AM05 predicts that cubic double perovskite AlNbO6Sr2 has a calculated E_g of 3.1 eV.
r2SCANh+SOC gives Cs2PbS3SeTh (Pm, no. 6) a calculated E_g of 2.5 eV.
HISS predicts that InO2Ti4Zn (P-6m2, no. 187) (+2.4% biaxial strain in the (10-10) plane, other dimensions held) has a calculated E_g of 0.0 eV.
DFT-HSE06 gives Co2CuNb (Fm-3m, no. 225) (-0.75% biaxial strain in the (001) plane) a calculated E_g of 0.0 eV.
DFT-HSE06 predicts that CuGa2LiSe4 (I-42m, no. 121) (+1% uniaxial strain along [100]) has a calculated E_g of 1.6 eV.
optPBE-vdW predicts that I6K2LaRb (R3, no. 146) has a calculated E_g of 3.3 eV.
rMS-RPBEl predicts that GeTe2Y3 (P-3m1, no. 164) has a calculated E_g of 0.0 eV.
r2SCAN+rVV10 gives Si2Te (Cmcm, no. 63) (at 4 GPa) a calculated E_g of 0.0 eV.
PBEsol0 predicts that ordered RbCd0.5Zn0.5As (P-6m2, no. 187) has a calculated E_g of 1.1 eV.
DFT-HSE06 predicts that Al2AsGa3N4 (R3m, no. 160) has a calculated E_g of 0.0 eV.
HSEsol predicts that La2O2Se (P-3m1, no. 164) has a calculated E_g of 3.3 eV.
GW (G0W0@r2SCAN) gives kesterite Cu2ZnSnSe4 (I-4) (at 6 GPa) a calculated E_g of 0.5 eV. As measured, Cu2ZnSnSe4 (kesterite, I-4) at ambient pressure has a band gap of 1.0 eV (approximate value).
r2SCAN+rVV10 predicts that TaNb2N (C2/m) has a calculated E_g of 0.0 eV.
DFT (LDA) gives ordered Ge0.25Si0.75 (P2/m, no. 10) a calculated E_g of 0.3 eV.
DFT-HSE06 gives LaIrAs (I41md) (+2% biaxial strain in the (100) plane, other dimensions held) a calculated E_g of 0.0 eV. Measurements on unstrained LaIrAs (I41md) find a band gap of 0 eV (a metal, no gap).
PBEsol0 predicts that Ba2BiKO (P4/mmm, no. 123) (on the lattice of KBa2SbO) has a calculated E_g of 1.3 eV.
DFT-HSE06 predicts that ordered Ge0.125Si0.875 (P-4m2, no. 115) (-3% uniaxial strain along [001]) has a calculated E_g of 0.7 eV.
rVV10 predicts that Hf2ZrSe4Te2 (P3m1) (at 1 GPa) has a calculated E_g of 0.0 eV.
DFT-PBEsol predicts that TiAl3-type Pd3Ta (+3% biaxial strain in the (001) plane, other dimensions held) has a calculated E_g of 0.0 eV.
HISS predicts that ordered Cd0.4Zn0.6S0.2Se0.8 (R3m, no. 160) has a calculated E_g of 2.3 eV.
DFT-PBEsol predicts that ordered PbSe0.8Te0.2 (C2/m, no. 12) (-0.75% uniaxial strain along [001]) has a calculated E_g of 0.2 eV.
DFT-PBEsol predicts that LaRh2Zn4 (I4/mmm, no. 139) has a calculated E_g of 0.0 eV.
LAK predicts that AlSbTeZn (R3m, no. 160) (-1% uniaxial strain along [1-100]) has a calculated E_g of 1.8 eV.
revPBE0 predicts that two-layer pseudowollastonite (CaO3Si) (+1% biaxial strain in the (001) plane) has a calculated E_g of 7.4 eV.
DFT-HSE06 predicts that InGa3P3Sb (P3m1) has a calculated E_g of 0.4 eV.
DFT-PBEsol gives Co5Ni (P4/mmm) a calculated E_g of 0.0 eV.
MN15 predicts that ordered In0.25Ga0.25Al0.5N (P-42m, no. 111) (+1.6% biaxial strain in the (110) plane) has a calculated E_g of 4.6 eV.
DD-RSH-CAM gives BaN2S2Sr4 (C2/m, no. 12) a calculated E_g of 2.1 eV.
DFT-HSE06 predicts that Ga2N4ScY (C2/m, no. 12) (on the lattice of YScIn2N4) has a calculated E_g of 2.4 eV.
LAK predicts that WVSe2Te2 (P3m1) has a calculated E_g of 0.0 eV.
DFT-PBEsol gives N2Ti2VW (P4mm, no. 99) (on the lattice of Ti2TaWN2) a calculated E_g of 0.0 eV.
MN15 predicts that ordered InAs0.8Sb0.2 (Imm2, no. 44) has a calculated E_g of 0.8 eV.